Computed values

monoclinic ZrO2, defect pair of a substitutional chlorine impurity at the oxygen site and a substitutional niobium impurity at the zirconium site (Cl_O–Nb_Zr), ground-state configuration in each charge state by DD-r2SCAN (remark: not checked against measurements) => transition level ε(0/-1) measured from the VBM 5.59 eV, pressure coefficient of ε(0/-1) − EV 25 meV/GPa, pressure coefficient of EC − ε(0/-1) -23 meV/GPa